Relaxed structures from a DFT study of an adlayer of atomic F on Al/Ru-terminated RuAl(110)

They can include metastable forms and reference structures, such as a clean host or a free molecule. Learned potentials proposed many of the starting structures, and made any amorphous part.

A slab (Al32FRu32), relaxed in rev-vdW-DF2 with the first 32 atoms held:
65
Lattice="10.3674 0 0 -3.4558 9.7744 0 0 0 22.5" pbc="T T F"
Ru 0.864 1.222 6
Al 3.456 1.222 6
Ru 6.048 1.222 6
Al 8.639 1.222 6
Al 0 3.665 6
Ru 2.592 3.665 6
Al 5.184 3.665 6
Ru 7.776 3.665 6
Ru -0.864 6.109 6
Al 1.728 6.109 6
Ru 4.32 6.109 6
Al 6.912 6.109 6
Al -1.728 8.553 6
Ru 0.864 8.553 6
Al 3.456 8.553 6
Ru 6.048 8.553 6
Al 0 0 8.116
Ru 2.592 0 8.116
Al 5.184 0 8.116
Ru 7.776 0 8.116
Ru -0.864 2.444 8.116
Al 1.728 2.444 8.116
Ru 4.32 2.444 8.116
Al 6.912 2.444 8.116
Al -1.728 4.887 8.116
Ru 0.864 4.887 8.116
Al 3.456 4.887 8.116
Ru 6.048 4.887 8.116
Ru -2.592 7.331 8.116
Al 0 7.331 8.116
Ru 2.592 7.331 8.116
Al 5.184 7.331 8.116
Al 3.46 1.239 10.177
Ru 6.047 1.222 10.201
Al 8.634 1.203 10.178
Al 0.016 3.676 10.178
Ru 2.594 3.667 10.223
Al 5.189 3.672 10.22
Ru 7.786 3.658 10.232
Ru -0.864 6.11 10.201
Al 1.731 6.114 10.22
Ru 4.319 6.11 10.219
Al 6.907 6.102 10.22
Al -1.743 8.543 10.177
Al 3.452 8.547 10.22
Ru 6.047 8.55 10.223
Ru 0.854 8.559 10.233
Ru 0.864 1.221 10.264
Ru 9.381 2.53 12.215
Ru -0.738 9.686 12.218
Ru 7.833 0.022 12.294
Ru 4.264 2.42 12.292
Al 6.828 2.445 12.348
Ru 0.862 4.826 12.294
Ru 6.034 4.897 12.323
Al 8.61 4.966 12.348
Ru 2.607 7.32 12.321
Ru -2.588 7.391 12.292
Al 0.038 0.052 12.41
Al 1.692 2.391 12.411
Al 3.449 4.876 12.363
Al 0.03 7.251 12.35
Al 5.192 7.341 12.363
Al 1.814 9.773 12.35
F 0.867 1.221 13.743

A slab (Al32FRu32), relaxed in rev-vdW-DF2 with the first 32 atoms held:
65
Lattice="10.3674 0 0 -3.4558 9.7744 0 0 0 22.5" pbc="T T F"
Ru 0.864 1.222 6
Al 3.456 1.222 6
Ru 6.048 1.222 6
Al 8.639 1.222 6
Al 0 3.665 6
Ru 2.592 3.665 6
Al 5.184 3.665 6
Ru 7.776 3.665 6
Ru -0.864 6.109 6
Al 1.728 6.109 6
Ru 4.32 6.109 6
Al 6.912 6.109 6
Al -1.728 8.553 6
Ru 0.864 8.553 6
Al 3.456 8.553 6
Ru 6.048 8.553 6
Al 0 0 8.116
Ru 2.592 0 8.116
Al 5.184 0 8.116
Ru 7.776 0 8.116
Ru -0.864 2.444 8.116
Al 1.728 2.444 8.116
Ru 4.32 2.444 8.116
Al 6.912 2.444 8.116
Al -1.728 4.887 8.116
Ru 0.864 4.887 8.116
Al 3.456 4.887 8.116
Ru 6.048 4.887 8.116
Ru -2.592 7.331 8.116
Al 0 7.331 8.116
Ru 2.592 7.331 8.116
Al 5.184 7.331 8.116
Al 3.451 1.228 10.189
Ru 6.043 1.225 10.206
Al 8.628 1.229 10.187
Al -0.009 3.661 10.22
Ru 2.589 3.668 10.213
Al 5.179 3.67 10.213
Ru 7.772 3.668 10.206
Ru -0.858 6.109 10.208
Al 1.729 6.108 10.209
Ru 4.316 6.111 10.214
Al 6.904 6.11 10.189
Ru 0.867 8.547 10.209
Al -1.724 8.551 10.216
Al 3.458 8.563 10.221
Ru 6.05 8.57 10.249
Ru 0.847 1.214 10.25
Ru 2.693 0.009 12.287
Ru 7.771 0.096 12.292
Al 1.693 2.446 12.333
Ru 4.277 2.425 12.298
Ru 9.414 2.414 12.291
Al 6.824 2.506 12.314
Al -1.697 4.822 12.334
Ru 0.882 4.89 12.301
Ru 6.05 4.934 12.299
Ru 7.798 7.232 12.286
Al 0.007 7.324 12.348
Ru 2.593 7.312 12.302
Al 5.169 7.364 12.334
Al 1.799 9.766 12.333
Al 3.468 4.878 12.355
Al -3.278 9.648 12.418
F 9.721 0.467 13.869

A slab (Al32FRu32), relaxed in rev-vdW-DF2 with the first 32 atoms held:
65
Lattice="10.3674 0 0 -3.4558 9.7744 0 0 0 22.5" pbc="T T F"
Ru 0.864 1.222 6
Al 3.456 1.222 6
Ru 6.048 1.222 6
Al 8.639 1.222 6
Al 0 3.665 6
Ru 2.592 3.665 6
Al 5.184 3.665 6
Ru 7.776 3.665 6
Ru -0.864 6.109 6
Al 1.728 6.109 6
Ru 4.32 6.109 6
Al 6.912 6.109 6
Al -1.728 8.553 6
Ru 0.864 8.553 6
Al 3.456 8.553 6
Ru 6.048 8.553 6
Al 0 0 8.116
Ru 2.592 0 8.116
Al 5.184 0 8.116
Ru 7.776 0 8.116
Ru -0.864 2.444 8.116
Al 1.728 2.444 8.116
Ru 4.32 2.444 8.116
Al 6.912 2.444 8.116
Al -1.728 4.887 8.116
Ru 0.864 4.887 8.116
Al 3.456 4.887 8.116
Ru 6.048 4.887 8.116
Ru -2.592 7.331 8.116
Al 0 7.331 8.116
Ru 2.592 7.331 8.116
Al 5.184 7.331 8.116
Ru 0.868 1.22 10.204
Al 3.455 1.241 10.184
Al 8.64 1.239 10.19
Al -0.006 3.664 10.214
Ru 2.585 3.672 10.209
Al 5.169 3.654 10.222
Ru 7.769 3.675 10.207
Ru -0.861 6.106 10.216
Al 1.725 6.115 10.192
Ru 4.33 6.105 10.208
Al 6.916 6.116 10.212
Al -1.737 8.546 10.215
Al 3.447 8.542 10.212
Ru 0.857 8.573 10.248
Ru 6.04 8.556 10.211
Ru 6.037 1.21 10.256
Ru 2.583 0.073 12.258
Ru 4.233 2.406 12.307
Al 6.903 2.447 12.319
Ru 9.473 2.428 12.303
Al 1.657 2.5 12.317
Al 3.483 4.829 12.331
Ru 0.867 4.929 12.298
Ru 6.067 4.88 12.296
Ru 2.602 7.251 12.293
Al 5.186 7.307 12.349
Ru 7.774 7.313 12.313
Al -0.016 7.366 12.344
Al -3.396 9.766 12.342
Ru 4.42 9.761 12.268
Al -1.716 4.878 12.353
Al 1.873 9.668 12.438
F 4.846 0.727 13.92

A slab (Al32FRu32), relaxed in rev-vdW-DF2 with the first 32 atoms held:
65
Lattice="10.3674 0 0 -3.4558 9.7744 0 0 0 22.5" pbc="T T F"
Ru 0.864 1.222 6
Al 3.456 1.222 6
Ru 6.048 1.222 6
Al 8.639 1.222 6
Al 0 3.665 6
Ru 2.592 3.665 6
Al 5.184 3.665 6
Ru 7.776 3.665 6
Ru -0.864 6.109 6
Al 1.728 6.109 6
Ru 4.32 6.109 6
Al 6.912 6.109 6
Al -1.728 8.553 6
Ru 0.864 8.553 6
Al 3.456 8.553 6
Ru 6.048 8.553 6
Al 0 0 8.116
Ru 2.592 0 8.116
Al 5.184 0 8.116
Ru 7.776 0 8.116
Ru -0.864 2.444 8.116
Al 1.728 2.444 8.116
Ru 4.32 2.444 8.116
Al 6.912 2.444 8.116
Al -1.728 4.887 8.116
Ru 0.864 4.887 8.116
Al 3.456 4.887 8.116
Ru 6.048 4.887 8.116
Ru -2.592 7.331 8.116
Al 0 7.331 8.116
Ru 2.592 7.331 8.116
Al 5.184 7.331 8.116
Ru 0.86 1.222 10.209
Al 3.465 1.22 10.188
Ru 6.052 1.22 10.213
Al 8.639 1.223 10.21
Al 0.008 3.669 10.221
Ru 2.595 3.663 10.206
Al 5.189 3.662 10.213
Ru 7.778 3.663 10.213
Al 1.739 6.102 10.184
Ru 4.324 6.107 10.206
Al 6.916 6.102 10.188
Al 3.455 8.543 10.221
Al -1.73 8.554 10.215
Ru 6.046 8.557 10.209
Ru -0.847 6.116 10.25
Ru 0.863 8.534 10.251
Ru 7.773 0.018 12.302
Al 10.36 0.005 12.348
Ru 2.568 0.098 12.284
Ru 4.317 2.397 12.299
Ru 9.486 2.439 12.303
Al 1.697 2.508 12.335
Al 3.544 4.825 12.315
Al -1.692 4.884 12.334
Ru 0.956 4.918 12.289
Ru 6.091 4.905 12.298
Ru 2.594 7.233 12.29
Al 5.112 7.338 12.335
Ru 7.676 7.32 12.285
Al 1.743 9.742 12.333
Al 6.899 2.453 12.355
Al -0.176 7.455 12.42
F 0.654 6.88 13.873

A slab (Al32F4Ru32), relaxed in rev-vdW-DF2 with the first 32 atoms held:
68
Lattice="10.3674 0 0 -3.4558 9.7744 0 0 0 22.5" pbc="T T F"
Ru 0.864 1.222 6
Al 3.456 1.222 6
Ru 6.048 1.222 6
Al 8.639 1.222 6
Al 0 3.665 6
Ru 2.592 3.665 6
Al 5.184 3.665 6
Ru 7.776 3.665 6
Ru -0.864 6.109 6
Al 1.728 6.109 6
Ru 4.32 6.109 6
Al 6.912 6.109 6
Al -1.728 8.553 6
Ru 0.864 8.553 6
Al 3.456 8.553 6
Ru 6.048 8.553 6
Al 0 0 8.116
Ru 2.592 0 8.116
Al 5.184 0 8.116
Ru 7.776 0 8.116
Ru -0.864 2.444 8.116
Al 1.728 2.444 8.116
Ru 4.32 2.444 8.116
Al 6.912 2.444 8.116
Al -1.728 4.887 8.116
Ru 0.864 4.887 8.116
Al 3.456 4.887 8.116
Ru 6.048 4.887 8.116
Ru -2.592 7.331 8.116
Al 0 7.331 8.116
Ru 2.592 7.331 8.116
Al 5.184 7.331 8.116
Al 3.452 1.225 10.173
Ru 6.048 1.221 10.209
Al 8.634 1.225 10.177
Al -0.005 3.669 10.177
Al 5.18 3.668 10.173
Ru 7.777 3.665 10.209
Ru -0.863 6.108 10.209
Al 1.723 6.113 10.177
Al 6.908 6.112 10.173
Al -1.732 8.555 10.173
Ru 0.865 8.552 10.209
Al 3.451 8.556 10.177
Ru 0.861 1.224 10.295
Ru 2.589 3.668 10.295
Ru 4.317 6.111 10.294
Ru 6.045 8.555 10.295
Ru 7.736 0.028 12.232
Ru 4.396 2.39 12.234
Ru 9.463 2.472 12.232
Ru 6.124 4.833 12.234
Ru 0.824 4.916 12.232
Ru -2.516 7.277 12.234
Ru 2.551 7.36 12.232
Ru -0.788 9.72 12.234
Al 6.938 2.425 12.331
Al -1.701 4.869 12.331
Al 0.026 7.312 12.331
Al 1.754 9.757 12.332
Al 1.766 2.416 12.489
Al 3.495 4.861 12.49
Al 5.221 7.304 12.485
Al -3.416 9.749 12.49
F 0.714 1.333 13.765
F 2.444 3.775 13.764
F 4.167 6.217 13.765
F 5.904 8.665 13.763

A slab (Al32F4Ru32), relaxed in rev-vdW-DF2 with the first 32 atoms held:
68
Lattice="10.3674 0 0 -3.4558 9.7744 0 0 0 22.5" pbc="T T F"
Ru 0.864 1.222 6
Al 3.456 1.222 6
Ru 6.048 1.222 6
Al 8.639 1.222 6
Al 0 3.665 6
Ru 2.592 3.665 6
Al 5.184 3.665 6
Ru 7.776 3.665 6
Ru -0.864 6.109 6
Al 1.728 6.109 6
Ru 4.32 6.109 6
Al 6.912 6.109 6
Al -1.728 8.553 6
Ru 0.864 8.553 6
Al 3.456 8.553 6
Ru 6.048 8.553 6
Al 0 0 8.116
Ru 2.592 0 8.116
Al 5.184 0 8.116
Ru 7.776 0 8.116
Ru -0.864 2.444 8.116
Al 1.728 2.444 8.116
Ru 4.32 2.444 8.116
Al 6.912 2.444 8.116
Al -1.728 4.887 8.116
Ru 0.864 4.887 8.116
Al 3.456 4.887 8.116
Ru 6.048 4.887 8.116
Ru -2.592 7.331 8.116
Al 0 7.331 8.116
Ru 2.592 7.331 8.116
Al 5.184 7.331 8.116
Al 3.518 1.242 10.148
Al 1.747 6.106 10.133
Al -1.726 8.487 10.148
Al 3.465 8.535 10.133
Ru 6.079 1.21 10.248
Al 8.678 1.232 10.193
Al 0.003 3.626 10.193
Al 5.186 3.663 10.171
Ru 7.778 3.664 10.211
Ru -0.843 6.083 10.248
Al 6.915 6.108 10.171
Ru 0.914 1.187 10.286
Ru 2.59 3.666 10.286
Ru 4.322 6.107 10.313
Ru 0.854 8.559 10.279
Ru 6.047 8.554 10.286
Ru 7.579 0.022 12.2
Ru 2.322 0.19 12.15
Ru 4.428 2.406 12.236
Ru 6.129 4.83 12.234
Ru 0.779 5.064 12.201
Ru -2.521 7.241 12.236
Ru 2.572 7.345 12.178
Ru -0.787 2.389 12.303
Al 6.995 2.456 12.382
Al 8.656 4.805 12.381
Al 5.013 0.006 12.453
Al 1.753 2.657 12.53
Al 3.475 4.874 12.463
Al 5.202 7.317 12.463
Al -0.063 7.489 12.451
Al 6.718 9.68 12.53
F 4.304 6.119 13.724
F 2.701 3.797 13.831
F 5.96 8.405 13.831
F 0.862 8.554 13.772

A slab (Al32F4Ru32), relaxed in rev-vdW-DF2 with the first 32 atoms held:
68
Lattice="10.3674 0 0 -3.4558 9.7744 0 0 0 22.5" pbc="T T F"
Ru 0.864 1.222 6
Al 3.456 1.222 6
Ru 6.048 1.222 6
Al 8.639 1.222 6
Al 0 3.665 6
Ru 2.592 3.665 6
Al 5.184 3.665 6
Ru 7.776 3.665 6
Ru -0.864 6.109 6
Al 1.728 6.109 6
Ru 4.32 6.109 6
Al 6.912 6.109 6
Al -1.728 8.553 6
Ru 0.864 8.553 6
Al 3.456 8.553 6
Ru 6.048 8.553 6
Al 0 0 8.116
Ru 2.592 0 8.116
Al 5.184 0 8.116
Ru 7.776 0 8.116
Ru -0.864 2.444 8.116
Al 1.728 2.444 8.116
Ru 4.32 2.444 8.116
Al 6.912 2.444 8.116
Al -1.728 4.887 8.116
Ru 0.864 4.887 8.116
Al 3.456 4.887 8.116
Ru 6.048 4.887 8.116
Ru -2.592 7.331 8.116
Al 0 7.331 8.116
Ru 2.592 7.331 8.116
Al 5.184 7.331 8.116
Al 3.428 1.241 10.149
Ru 6.039 1.221 10.217
Al 8.611 1.231 10.182
Al -0.015 3.676 10.158
Al 5.175 3.676 10.187
Ru 7.769 3.668 10.203
Ru -0.868 6.114 10.203
Al 1.71 6.132 10.182
Al 6.895 6.12 10.182
Al -1.739 8.557 10.187
Ru 0.863 8.561 10.217
Al 3.447 8.559 10.217
Ru 0.837 1.223 10.324
Ru 2.581 3.69 10.325
Ru 4.293 6.096 10.26
Ru 6.052 8.583 10.261
Ru 4.414 2.315 12.225
Ru 9.467 2.504 12.214
Ru 0.795 4.901 12.213
Ru -0.711 9.729 12.226
Ru 7.82 0.045 12.276
Al 6.945 2.437 12.327
Ru 6.099 4.853 12.26
Al 8.634 4.891 12.316
Ru -2.543 7.294 12.26
Al 0.017 7.302 12.327
Ru 2.563 7.275 12.276
Al 5.224 7.302 12.298
Al 1.859 9.681 12.342
Al 1.802 2.39 12.488
Al 3.523 4.754 12.585
Al -3.307 9.755 12.584
F 0.716 1.505 13.751
F 2.277 3.707 13.752
F 3.584 5.984 13.891
F 5.923 9.286 13.892

A slab (Al32F4Ru32), relaxed in rev-vdW-DF2 with the first 32 atoms held:
68
Lattice="10.3674 0 0 -3.4558 9.7744 0 0 0 22.5" pbc="T T F"
Ru 0.864 1.222 6
Al 3.456 1.222 6
Ru 6.048 1.222 6
Al 8.639 1.222 6
Al 0 3.665 6
Ru 2.592 3.665 6
Al 5.184 3.665 6
Ru 7.776 3.665 6
Ru -0.864 6.109 6
Al 1.728 6.109 6
Ru 4.32 6.109 6
Al 6.912 6.109 6
Al -1.728 8.553 6
Ru 0.864 8.553 6
Al 3.456 8.553 6
Ru 6.048 8.553 6
Al 0 0 8.116
Ru 2.592 0 8.116
Al 5.184 0 8.116
Ru 7.776 0 8.116
Ru -0.864 2.444 8.116
Al 1.728 2.444 8.116
Ru 4.32 2.444 8.116
Al 6.912 2.444 8.116
Al -1.728 4.887 8.116
Ru 0.864 4.887 8.116
Al 3.456 4.887 8.116
Ru 6.048 4.887 8.116
Ru -2.592 7.331 8.116
Al 0 7.331 8.116
Ru 2.592 7.331 8.116
Al 5.184 7.331 8.116
Al 3.465 1.216 10.222
Ru 6.048 1.222 10.211
Al 8.631 1.228 10.222
Al 0.001 3.664 10.154
Al 5.182 3.666 10.155
Ru 7.775 3.666 10.211
Ru -0.864 6.109 10.211
Al 1.719 6.115 10.222
Al 6.92 6.104 10.222
Al -1.73 8.554 10.154
Ru 0.863 8.553 10.211
Al 3.457 8.551 10.154
Ru 0.864 1.222 10.28
Ru 2.591 3.666 10.283
Ru 4.32 6.109 10.28
Ru 6.047 8.553 10.283
Al 5.055 0.095 12.321
Al 7.04 2.349 12.321
Ru 4.472 2.512 12.272
Ru -0.856 2.611 12.271
Ru 6.039 4.721 12.27
Ru 0.712 4.819 12.271
Al 8.511 4.982 12.321
Al 0.129 7.236 12.321
Ru -2.44 7.4 12.272
Ru 2.6 7.498 12.271
Ru -0.873 9.608 12.27
Ru 4.168 9.706 12.271
Al 10.168 0.146 12.376
Al 1.928 2.298 12.376
Al 3.256 5.033 12.376
Al 5.383 7.185 12.376
F 1.132 2.911 13.826
F 4.049 4.417 13.827
F 4.59 7.798 13.828
F -2.862 9.306 13.827

A slab (Al32F6Ru32), relaxed in rev-vdW-DF2 with the first 32 atoms held:
70
Lattice="10.3674 0 0 -3.4558 9.7744 0 0 0 22.5" pbc="T T F"
Ru 0.864 1.222 6
Al 3.456 1.222 6
Ru 6.048 1.222 6
Al 8.639 1.222 6
Al 0 3.665 6
Ru 2.592 3.665 6
Al 5.184 3.665 6
Ru 7.776 3.665 6
Ru -0.864 6.109 6
Al 1.728 6.109 6
Ru 4.32 6.109 6
Al 6.912 6.109 6
Al -1.728 8.553 6
Ru 0.864 8.553 6
Al 3.456 8.553 6
Ru 6.048 8.553 6
Al 0 0 8.116
Ru 2.592 0 8.116
Al 5.184 0 8.116
Ru 7.776 0 8.116
Ru -0.864 2.444 8.116
Al 1.728 2.444 8.116
Ru 4.32 2.444 8.116
Al 6.912 2.444 8.116
Al -1.728 4.887 8.116
Ru 0.864 4.887 8.116
Al 3.456 4.887 8.116
Ru 6.048 4.887 8.116
Ru -2.592 7.331 8.116
Al 0 7.331 8.116
Ru 2.592 7.331 8.116
Al 5.184 7.331 8.116
Al 3.464 1.216 10.144
Al 8.631 1.226 10.144
Al 5.184 3.665 10.125
Al 1.736 6.104 10.144
Al 6.904 6.114 10.144
Al 3.456 8.553 10.125
Al 0 3.666 10.169
Al -1.728 8.553 10.17
Ru 0.864 1.222 10.262
Ru 6.047 1.222 10.324
Ru 2.595 3.666 10.285
Ru 7.772 3.664 10.285
Ru -0.864 6.109 10.262
Ru 4.32 6.108 10.324
Ru 0.867 8.553 10.285
Ru 6.044 8.552 10.285
Ru 2.448 0.169 12.216
Ru -0.717 2.273 12.214
Ru 4.331 2.485 12.172
Ru 6.038 4.844 12.173
Ru 0.719 5.056 12.214
Ru -2.446 7.16 12.216
Ru 2.603 7.372 12.172
Ru 4.31 9.731 12.173
Al 5.107 0.047 12.456
Al 6.991 2.394 12.456
Al 1.738 2.624 12.499
Al 8.631 4.705 12.498
Al 3.378 4.934 12.456
Al 5.263 7.282 12.455
Al 0.01 7.511 12.499
Al 6.904 9.592 12.499
F 6.048 1.221 13.712
F 4.321 6.109 13.712
F 7.591 3.608 13.789
F 2.776 3.723 13.79
F 5.862 8.497 13.789
F 1.05 8.608 13.789

A slab (Al32F6Ru32), relaxed in rev-vdW-DF2 with the first 32 atoms held:
70
Lattice="10.3674 0 0 -3.4558 9.7744 0 0 0 22.5" pbc="T T F"
Ru 0.864 1.222 6
Al 3.456 1.222 6
Ru 6.048 1.222 6
Al 8.639 1.222 6
Al 0 3.665 6
Ru 2.592 3.665 6
Al 5.184 3.665 6
Ru 7.776 3.665 6
Ru -0.864 6.109 6
Al 1.728 6.109 6
Ru 4.32 6.109 6
Al 6.912 6.109 6
Al -1.728 8.553 6
Ru 0.864 8.553 6
Al 3.456 8.553 6
Ru 6.048 8.553 6
Al 0 0 8.116
Ru 2.592 0 8.116
Al 5.184 0 8.116
Ru 7.776 0 8.116
Ru -0.864 2.444 8.116
Al 1.728 2.444 8.116
Ru 4.32 2.444 8.116
Al 6.912 2.444 8.116
Al -1.728 4.887 8.116
Ru 0.864 4.887 8.116
Al 3.456 4.887 8.116
Ru 6.048 4.887 8.116
Ru -2.592 7.331 8.116
Al 0 7.331 8.116
Ru 2.592 7.331 8.116
Al 5.184 7.331 8.116
Al 3.453 1.223 10.125
Al 8.637 1.222 10.124
Al 0.006 3.662 10.143
Al 5.189 3.66 10.143
Al -1.736 8.561 10.144
Al 3.448 8.56 10.144
Al 1.727 6.109 10.169
Al 6.91 6.109 10.168
Ru 0.862 1.223 10.324
Ru 6.046 1.223 10.324
Ru 2.591 3.662 10.285
Ru 7.774 3.662 10.285
Ru -0.865 6.11 10.262
Ru 4.319 6.109 10.262
Ru 0.864 8.557 10.284
Ru 6.048 8.557 10.284
Ru 2.631 0.024 12.173
Ru 7.815 0.025 12.173
Ru 4.285 2.418 12.171
Ru 9.468 2.417 12.171
Ru 0.654 4.965 12.215
Ru 5.838 4.966 12.213
Ru -2.38 7.249 12.213
Ru 2.804 7.25 12.214
Al 1.66 2.5 12.457
Al 6.843 2.5 12.457
Al 3.287 4.816 12.499
Al 8.471 4.815 12.499
Al 0.173 7.399 12.498
Al 5.356 7.399 12.499
Al -3.379 9.714 12.457
Al 1.805 9.714 12.457
F 0.86 1.224 13.712
F 6.039 1.227 13.712
F 2.594 3.476 13.792
F 7.772 3.48 13.792
F 6.039 8.748 13.789
F 0.851 8.751 13.789

A slab (Al32F6Ru32), relaxed in rev-vdW-DF2 with the first 32 atoms held:
70
Lattice="10.3674 0 0 -3.4558 9.7744 0 0 0 22.5" pbc="T T F"
Ru 0.864 1.222 6
Al 3.456 1.222 6
Ru 6.048 1.222 6
Al 8.639 1.222 6
Al 0 3.665 6
Ru 2.592 3.665 6
Al 5.184 3.665 6
Ru 7.776 3.665 6
Ru -0.864 6.109 6
Al 1.728 6.109 6
Ru 4.32 6.109 6
Al 6.912 6.109 6
Al -1.728 8.553 6
Ru 0.864 8.553 6
Al 3.456 8.553 6
Ru 6.048 8.553 6
Al 0 0 8.116
Ru 2.592 0 8.116
Al 5.184 0 8.116
Ru 7.776 0 8.116
Ru -0.864 2.444 8.116
Al 1.728 2.444 8.116
Ru 4.32 2.444 8.116
Al 6.912 2.444 8.116
Al -1.728 4.887 8.116
Ru 0.864 4.887 8.116
Al 3.456 4.887 8.116
Ru 6.048 4.887 8.116
Ru -2.592 7.331 8.116
Al 0 7.331 8.116
Ru 2.592 7.331 8.116
Al 5.184 7.331 8.116
Al 3.532 1.243 10.117
Al 5.154 3.656 10.139
Al 1.784 6.108 10.123
Al -1.72 8.454 10.128
Al 3.387 8.527 10.068
Al 8.666 1.322 10.151
Al -0.01 3.597 10.207
Ru 7.756 3.694 10.244
Al 6.914 6.138 10.168
Ru 0.918 1.143 10.34
Ru 6.068 1.218 10.281
Ru 2.576 3.666 10.297
Ru -0.82 6.063 10.27
Ru 4.35 6.125 10.338
Ru 0.846 8.554 10.286
Ru 6.003 8.618 10.46
Ru 4.409 9.56 12.042
Ru 2.319 0.208 12.093
Ru 4.282 2.458 12.2
Ru 6.139 4.717 12.176
Ru 0.751 5.135 12.175
Ru -2.457 7.246 12.227
Ru 2.632 7.384 12.178
Ru 9.436 2.391 12.334
Al 5.108 0.05 12.42
Al 6.93 2.298 12.427
Al 1.62 2.691 12.498
Al 8.638 4.787 12.485
Al 3.437 4.928 12.48
Al -0.016 7.563 12.504
Al 5.32 7.133 12.678
Al 6.859 9.643 13.077
F 5.973 1.173 13.709
F 2.767 3.662 13.771
F 4.381 5.961 13.845
F 0.949 8.675 13.761
F 6.259 8.08 14.047
F -0.306 1.056 14.322

A slab (Al32F8Ru32), relaxed in rev-vdW-DF2 with the first 32 atoms held:
72
Lattice="10.3674 0 0 -3.4558 9.7744 0 0 0 22.5" pbc="T T F"
Ru 0.864 1.222 6
Al 3.456 1.222 6
Ru 6.048 1.222 6
Al 8.639 1.222 6
Al 0 3.665 6
Ru 2.592 3.665 6
Al 5.184 3.665 6
Ru 7.776 3.665 6
Ru -0.864 6.109 6
Al 1.728 6.109 6
Ru 4.32 6.109 6
Al 6.912 6.109 6
Al -1.728 8.553 6
Ru 0.864 8.553 6
Al 3.456 8.553 6
Ru 6.048 8.553 6
Al 0 0 8.116
Ru 2.592 0 8.116
Al 5.184 0 8.116
Ru 7.776 0 8.116
Ru -0.864 2.444 8.116
Al 1.728 2.444 8.116
Ru 4.32 2.444 8.116
Al 6.912 2.444 8.116
Al -1.728 4.887 8.116
Ru 0.864 4.887 8.116
Al 3.456 4.887 8.116
Ru 6.048 4.887 8.116
Ru -2.592 7.331 8.116
Al 0 7.331 8.116
Ru 2.592 7.331 8.116
Al 5.184 7.331 8.116
Al 3.456 1.222 10.119
Al 8.64 1.222 10.119
Al 0 3.665 10.119
Al 5.184 3.665 10.119
Al 1.728 6.109 10.119
Al 6.912 6.109 10.119
Al -1.728 8.553 10.119
Al 3.456 8.552 10.119
Ru 0.864 1.222 10.326
Ru 6.048 1.222 10.326
Ru 2.592 3.665 10.326
Ru 7.776 3.665 10.326
Ru -0.864 6.109 10.326
Ru 4.32 6.109 10.326
Ru 0.864 8.553 10.326
Ru 6.048 8.553 10.326
Ru 2.592 0 12.148
Ru 7.775 0 12.148
Ru -0.864 2.444 12.148
Ru 4.32 2.443 12.148
Ru 0.864 4.887 12.148
Ru 6.048 4.887 12.148
Ru -2.592 7.331 12.148
Ru 2.592 7.331 12.148
Al 0 0 12.533
Al 5.183 0 12.534
Al 1.728 2.444 12.533
Al 6.911 2.444 12.534
Al -1.728 4.887 12.534
Al 3.455 4.887 12.533
Al 0 7.331 12.534
Al 5.183 7.331 12.533
F 0.86 1.224 13.795
F 6.057 1.215 13.795
F 2.588 3.668 13.795
F 7.784 3.659 13.795
F -0.855 6.103 13.795
F 4.316 6.112 13.795
F 0.873 8.546 13.795
F 6.044 8.555 13.795

A slab (Al32F8Ru32), relaxed in rev-vdW-DF2 with the first 32 atoms held:
72
Lattice="10.3674 0 0 -3.4558 9.7744 0 0 0 22.5" pbc="T T F"
Ru 0.864 1.222 6
Al 3.456 1.222 6
Ru 6.048 1.222 6
Al 8.639 1.222 6
Al 0 3.665 6
Ru 2.592 3.665 6
Al 5.184 3.665 6
Ru 7.776 3.665 6
Ru -0.864 6.109 6
Al 1.728 6.109 6
Ru 4.32 6.109 6
Al 6.912 6.109 6
Al -1.728 8.553 6
Ru 0.864 8.553 6
Al 3.456 8.553 6
Ru 6.048 8.553 6
Al 0 0 8.116
Ru 2.592 0 8.116
Al 5.184 0 8.116
Ru 7.776 0 8.116
Ru -0.864 2.444 8.116
Al 1.728 2.444 8.116
Ru 4.32 2.444 8.116
Al 6.912 2.444 8.116
Al -1.728 4.887 8.116
Ru 0.864 4.887 8.116
Al 3.456 4.887 8.116
Ru 6.048 4.887 8.116
Ru -2.592 7.331 8.116
Al 0 7.331 8.116
Ru 2.592 7.331 8.116
Al 5.184 7.331 8.116
Al 3.498 1.23 10.145
Al 8.681 1.203 10.129
Al 0.033 3.674 10.142
Al 6.92 6.07 10.136
Al -1.704 8.532 10.098
Al 5.203 3.652 10.192
Al 1.736 6.097 10.16
Al 3.46 8.522 10.154
Ru 0.888 1.217 10.346
Ru 6.077 1.216 10.259
Ru 2.587 3.645 10.294
Ru 7.788 3.652 10.282
Ru -0.868 6.103 10.29
Ru 4.328 6.121 10.316
Ru 6.058 8.535 10.32
Ru 0.864 8.555 10.273
Ru 7.729 7.403 12.123
Ru -0.952 9.77 12.122
Ru 7.573 0.172 12.178
Ru 9.468 2.512 12.161
Ru 0.849 4.885 12.222
Ru 6.068 5.008 12.241
Ru 2.557 7.327 12.222
Ru 4.384 2.303 12.252
Al 3.592 4.718 12.326
Al -1.736 4.982 12.446
Al -0.078 7.357 12.426
Al 10.185 0.109 12.485
Al 6.858 2.601 12.456
Al 1.619 9.688 12.456
Al 1.689 2.471 12.581
Al 5.064 7.531 12.574
F 2.644 5.468 13.629
F 0.96 0.98 13.709
F 8.033 3.734 13.735
F -0.747 6.057 13.727
F 0.865 8.365 13.748
F 6.286 8.585 13.741
F 5.163 6.276 13.842
F 2.803 2.833 13.917
